## Pca2_1 ZrO2 (100) slab in vacuum (6 cation layers), polarization along c, H2O adsorbed on both sides, 2 per side per 26 Å² surface cell
PBEsol on r²SCAN+rVV10 geometries results
remark: the same calculation in r2SCAN+rVV10 missed its lab check; the bare film is only metastable
ΔE per adsorbed H2O with respect to the clean film (negative when adsorption is favored): -1.324 eV

## Pca2_1 Hf0.5Zr0.5O2 (101) slab in vacuum (12 cation layers), spontaneous polarization along c, Hf/Zr/Hf/Zr plane sequence, 3 H2O/37 Å² adsorbed on each face, 1 H⁺/37 Å² shifted from the + face to the − face
LDA on r²SCAN+rVV10 geometries results
remark: not checked against measurements; the bare film is only metastable
H2O adsorption energy per cell relative to the bare film (negative = favorable): -12.009 eV

## Pca2_1 HfO2 (101) slab in vacuum (8 cation layers), polar axis: c, biaxial strain: -1.5%, adsorbates per 35 Å² cell: 1 OH⁻ (positive face) + 1 H⁺ (negative face)
r²SCAN+rVV10 results
remark: not checked against measurements; the bare film is only metastable
H2O uptake energy of the bare film, normalised to the number of charge pairs placed on its faces (negative if favourable): -4.053 eV